Calculated properties

gaseous SnCl2(py), py: pyridine | PBE0-D3(BJ) | dipole moment: 7.66 D | HOMO energy: -6.91 eV | calculated HOMO-LUMO gap: 4.74 eV | zero-point energy: 244.3 kJ/mol | standard entropy at 298 K: 430 J/(mol K) | harmonic wavenumber of the strongest infrared band: 306 cm-1